DFT results

At the LDA on r2SCAN+rVV10 geometries level, anatase TiO2 (101) (bulk I41/amd, free-standing slab, 6 cation layers) (2x1 cell, bare film, Nd-doped at 2 Ti sites with 1 O vacancy, cell area 39 Å², dopants in the 2nd cation layer) (remark: not checked against measurements; includes a move of the O vacancy to the surface) shows a solution energy (taking up hexagonal Nd2O3 and giving off rutile TiO2) of 0.733 eV per Nd and a Δ(E_vac,near − E_vac,far) on doping (faces near to and far from the dopants) of -0.23 eV.